| compound | symmetry | system | method | remark | result | observed |
|---|---|---|---|---|---|---|
| zinc-blende GaAs | F-43m | - | r2SCAN, of the electrons alone, at long wavelengths | - | optical anisotropy Δn 0.000; refractive index n 3.412 | refractive index 3.6 (at 1-2 THz) |
| Ag7Br3Te2 | Cmc21 | - | r2SCAN meta-GGA | - | bulk elastic modulus 35 GPa | - |
| NdS8W6 | R-3 | - | r2SCAN+rVV10 | - | maximum plasma frequency 2.35 eV; plasma frequency anisotropy ωp,max/ωp,mid 2.18 | - |
| TmPtGe2 | Immm | - | r2SCAN meta-GGA | - | ΔHf -0.9 eV atom⁻¹ | - |
| Al2B2Mn3 | Cmmm | (041) face | r2SCAN meta-GGA | - | surface energy 1.9 J/m^2 | - |
| AgInSSe | I212121 | - | HSE06 with spin-orbit coupling where it matters, at 300 K | - | HSE06 hole DOS mass 0.76 m₀ | - |
| La2NiP2 | P63/mmc | - | DFT (PBEsol) | - | bulk elastic modulus 101 GPa | - |
| Al2OTi3 | P4132 | - | Boltzmann equation in r2SCAN | without scattering by electrons; metallic, and in good metals electrons carry most of the heat; the lattice part leaves out scattering by electrons, so may be too high | Wiedemann–Franz estimate of the electron thermal conductivity in r2SCAN at 300 K 6.90 W m⁻¹ K⁻¹; max-to-min anisotropy ratio of the phonon thermal conductivity at 300 K from r²SCAN BTE calculations 1.00; minimum over directions of the r2SCAN lattice thermal conductivity (LTC) at 300 K 16.9 W m⁻¹ K⁻¹; lattice thermal conductivity (κxx + κyy + κzz)/3 at 300 K (r2SCAN, BTE) 16.95 W m⁻¹ K⁻¹ | - |